First-principles data

crystal	symmetry	functional	E_form [eV atom⁻¹]
In2Al6Sb5As3	P3m1	r2SCAN	-0.31